Calculated properties

| compound | symmetry | case | functional | remark | result |
|---|---|---|---|---|---|
| missing tungsten atom on the C11b WSi2(110) surface terminated by both silicon and tungsten | - | ideal, unreconstructed surface | DFT (PBEsol) | the same calculation in r2SCAN missed its lab check on pure metals' adatoms; may not be converged with the cell's size; this ideal face wouldn't be stable in equilibrium | migration energy barrier transverse to [-110] 2.53 eV |
| rutile TiO2 | P42/mnm | Ta on Ti's site, charge 0, spin 1/2, about C2v symmetry, nucleus: Ti with 6 O at 1.92 to 2.00 Å, 3.56 Å from the atom with the most spin, mean of 2 alike | DD-PBE0 on HSE06 geometries | hardly checked against measurements for such a metal; the defect's images may have set the spin's place; much of the isotropic part may be the PAW potential's error; the orbital term is left out, and may be large | isotropic part of the ⁴⁷Ti hyperfine tensor -2.15 MHz |
| monoclinic zirconium(IV) oxide | P2_1/c, monoclinic | C on the O site, oxygen site having 3 zirconium neighbours, mean distance 2.09 Å, excess of spin-up over spin-down worth 0 μB at charge +6 and 1 μB at charge +5 | r2SCAN meta-GGA | it has rearranged away from the named sites; one charge is never the lowest (negative U); an unsure charge correction; this method missed its lab check | transition level (+6/+5) above E_v 2.19 eV; transition level (+6/+5) below E_c 1.97 eV |
| AlN (aluminium nitride) | - | Ti on the Al site next to Zn on the Al site, charge +1, spin 1/2, about Cs symmetry, nucleus: N with 3 Al at 1.85 to 1.88 Å and 1 Zn at 1.95 Å, 3.29 Å from the atom with the most spin, mean of 2 alike | r²SCAN on HSE06 geometries | - | e²Qq/h (¹⁴N) 1.20 MHz; atomic spin population (Voronoi partitioning) 0.076 electrons |
| gaseous Ru(OH)4 | - | name: tetrahydroxoruthenium | G0W0@ωB97X-D3(BJ)//ωB97X-D3(BJ) | not checked against measurements | binding energy of occupied level 1 counted down from the HOMO, degenerate levels counted once 9.3 eV; binding energy of occupied level 2 counted down from the HOMO, degenerate levels counted once 9.7 eV; binding energy of occupied level 3 counted down from the HOMO, degenerate levels counted once 11.4 eV; binding energy of occupied level 4 counted down from the HOMO, degenerate levels counted once 11.9 eV; binding energy of occupied level 5 counted down from the HOMO, degenerate levels counted once 12.7 eV; binding energy of occupied level 6 counted down from the HOMO, degenerate levels counted once 13.5 eV |
| clean Au(111) | - | ordered monolayer of the phosphonic acid C4H11O3P (R-PO(OH)2 → RPO3* + H2, R = butyl), grafting density 3.43 molecules/nm², 1 per simulation cell | optB88-vdW on rev-vdW-DF2 geometries | not checked against measurements; noisy by about 0.05 eV; without the herringbone reconstruction | work function of the bare surface 5.47 eV |
| RhSi (rhodium monosilicide) | Pnma, orthorhombic | S_{i} diffusion, S onto a Si site with Si ejected, highest saddle for 3D transport, S with 5 Rh and 3 Si nearest neighbours | r2SCAN meta-GGA | - | Bader charge on S -0.85 e; volume of the S atom's Bader basin 13.2 Å^3 |
| vacancy-compensated Y-doped Hf0.25Zr0.75O2 (monoclinic, P21/c) with 12.5% Y on cation sites and 3.12% vacancies on O sites | - | zero stress, one Zr21Hf7Y4O62 special quasirandom structure (SQS) | HSE06 on r²SCAN+rVV10 geometries | not checked against measurements | computed band-gap energy (counting any defect levels) 5.13 eV |
| ordered In0.25Al0.75P | P-43m, cubic | K on the In site, ordered alloy, chemical potentials referenced to the elemental phases | HSE06 hybrid DFT | not checked against measurements | E_form at the VBM (q = -2) 6.45 eV |
| monoclinic hafnium(IV) oxide | P2_1/c, monoclinic | Ba on the Hf site next to Ta on the Hf site, N↑ − N↓ equivalent to 0 μB at q = -1 and 1 μB at q = -2 | DD-r²SCAN | - | double acceptor level (-1/-2) above E_v 5.40 eV; double acceptor level (-1/-2) below E_c 1.18 eV |
| orthorhombic Hf0.5Zr0.5O2 (space group Pbca, antipolar) | - | epitaxial constraint: polar phase (101), biaxial strain -3%, orientation of lowest energy for this phase, 1 SQS, Hf16Zr16O64 | DFT (PBEsol) | not checked against measurements | total energy relative to the ferroelectric orthorhombic (Pca2_1) film -28.2 meV per formula unit |
| rock-salt MgO with 1 Sc for Mg and 1 N for O in 16 formula units | - | lowest arrangement found, stress-free, space group I4mm, pseudocubic axes a ≤ b ≤ c | r²SCAN+rVV10 | this method missed its lab check | soft TO mode frequency for E ∥ a 395 cm⁻¹; soft phonon frequency for polarization along b 395 cm⁻¹; soft-mode wavenumber along c 370 cm⁻¹; fractional soft-mode contribution to ε_ion along a 0.52; soft-mode fraction of the ionic dielectric constant along b 0.52; soft-mode fraction of the ionic dielectric tensor component ε_ion,cc 0.28 |
| gaseous Ir(NMe2)2 | - | name: bis(dimethylamido)iridium | binary-encounter-Bethe (BEB) theory on Hartree-Fock orbitals with an ωB97M-V threshold | not checked against measurements; its ionization threshold is unsure | electron-impact TICS at 8 eV 0.0545 Å²; electron-impact TICS at 10 eV 0.601 Å² |
| a-GeS2 | - | one CO2 molecule, most favorable site in one cell, center to nearest glass atom 3.4 Å before insertion, shortest contact after insertion 3.19 Å for O–S, no thermal motion | r²SCAN+rVV10 | a learned potential made the glass | rigid-host harmonic frequency ω of guest mode 7 (in descending order of frequency) 50 cm⁻¹; rigid-host harmonic frequency ω of guest mode 8 (in descending order of frequency) 50 cm⁻¹ |
| zircon-type hafnium(IV) silicate | - | F on the O site next to an O vacancy, -2 charge state, S = 1/2, symmetry close to Cs | PBEsol on HSE06 geometries | - | total spin population on the F atoms 0.00 electrons; total spin population on the Hf atoms 0.46 electrons; total spin population on the O atoms 0.29 electrons; total spin population on the Si atoms 0.24 electrons |
| elementary step H2* → 2 H* on the Al-terminated (110) surface of Al3Ta bearing 15.8 preadsorbed Ta per nm² | - | lateral cell area: 1.4 nm² | rev-vdW-DF2 | this method missed its lab check on clean surfaces' barriers | reverse E_a relative to isolated adsorbed products 1.85 eV; transition-state energy referenced to the vapor-phase reactant -0.37 eV |
| β-trisilicon tetranitride | P6_3/m, hexagonal | Hg on the Si site, charge -3, spin 1/2, about Cs symmetry, nucleus: Si with 4 N at 1.65 to 1.77 Å, 2.9 Å from the atom with the most spin, mean of 2 alike | DD-PBE0 on HSE06 geometries | this charge is never the stable one | atomic spin population (Voronoi partitioning) -0.001 electrons |
| alpha-Al2O3 | R-3c | interstitial Ru, charge +3, spin 1/2, about C1 symmetry, nucleus: Ru with 6 O at 1.93 to 2.07 Å and 1 Al at 2.26 Å, part of the defect and with the most spin | r²SCAN on HSE06 geometries | transition-metal guests' couplings missed their lab check; the orbital term is left out, and may be large | A_iso(¹⁰¹Ru) 89.5 MHz; ¹⁰¹Ru anisotropic hyperfine constant b (A∥ = a + 2b) 29.1 MHz |
| a rearranged form of hydroxylated hexagonal La2O3(0001), with OH, after adsorbing 5.0 HCl per nm² | - | 1.20 nm² cell | r²SCAN+rVV10 | a rebuilt layer, which a real surface needn't reach; from a provisional projection | mean Cl-La ICOHP for added Cl bonded to 3 La -2.06 eV; average Cl–La ICOBI of added Cl atoms coordinated to 3 La 0.32 |
| ordered Hf0.5Zr0.5O2 | Pc, monoclinic | F on the O site next to F on the O site, polar orthorhombic phase, Hf and Zr in alternate (001) planes, charge -1, spin 1/2, on the O site with 1 Hf and 2 Zr at a mean 2.11 Å and the O site with 1 Hf and 2 Zr at a mean 2.11 Å, about C1 symmetry, nucleus: Zr with 5 O at 2.17 to 2.80 Å and 2 F at 2.20 to 2.32 Å, with the most spin | r²SCAN on HSE06 geometries | hardly checked against measurements for such a metal; this charge is never the stable one; the orbital term is left out, and may be large; the isotropic part lacks core polarization; in a test radical the isotropic part was over 25% off the all-electron value | Zr-91 spin-dipolar hyperfine constant A_dip (A∥ = A_iso + 2A_dip) -11.5 MHz |
| GaP (gallium monophosphide) | - | Ga-on-P antisite, charge -1, spin 1/2, about Cs symmetry, nucleus: Ga with 1 Ga at 2.36 Å and 3 P at 2.36 to 2.40 Å, 2.36 Å from the atom with the most spin, mean of 2 alike | DD-PBE0 on HSE06 geometries | - | atomic spin population (Voronoi partitioning) 0.034 electrons |
| nickel at the coincidence interface joining Rh(111) to a graphene bilayer | - | one solute in every 0.81 nm², 13:16 surface cells coincident, 13.9° twist, graphene lattice strained by -1.6% and -1.6% | rev-vdW-DF2 | not checked against measurements; an idealized interface, with no sites tried inside the graphene | segregation energy at the most stable site, relative to a substitutional site in bulk Rh (negative = favorable segregation) -0.07 eV |
| amorphous Ga-Zn oxide (Ga:Zn = 1:2) | - | O atom (neighbours Ga at 1.89 Å (which has 4 O), Ga at 1.92 Å (4 O), Zn at 2.07 Å (4 O), Zn at 2.25 Å (4 O)), defect-free, quenched sample 2, 1 eV broadening, energy scale calibrated to ZnO's measured peak | LAK with a full core hole on r²SCAN geometries | such values missed their lab check; a learned potential made the glass | oxygen K-edge XAS onset (0.25 Mb cross-section threshold) 532.78 eV; intensity-weighted mean energy of the O K-edge absorption (528–548 eV) 538.55 eV; energy position of peak 1 of 3 in the O K-edge X-ray absorption near-edge structure 534.7 eV; energy position of oxygen K-edge XANES peak 2 of 3 538.0 eV; O K-edge absorption peak energy (3rd of 3 peaks) 545.7 eV |
| 4H-carborundum | - | S on the C site next to Sc on the Si site, 4H polytype, charge +1, on the C site with 4 Si at 1.89 Å and the Si site with 4 C at 1.88 to 1.89 Å, atom: Sc with 4 C at 2.07 to 2.37 Å, 1 S at 2.46 Å and 3 Si at 2.68 Å, part of the defect | r2SCAN meta-GGA | - | ground-state q_Bader(Sc) 1.66 e |